Simulation summary

orthorhombic barium calcium magnesium phosphide BaCaMgP$_2$ (space group Cmc2$_1$) by r2SCAN+rVV10 -> rms displacement of Mg along the a axis at 298 K 0.088 Å, b-axis RMS displacement of Mg at 298 K 0.093 Å, rms displacement of Mg along c at 298 K 0.109 Å, rms displacement of P along the a axis at 298 K 0.084 Å, b-axis RMS displacement of P at 298 K 0.091 Å, rms displacement of P along c at 298 K 0.103 Å
rhombohedral potassium manganese chromium oxide K$_3$MnCrO$_8$ (space group R3m) by DFT (r2SCAN) (remark: without LO-TO splitting) -> highest phonon wavenumber at q = 0 (without LO–TO splitting) 1009 cm⁻¹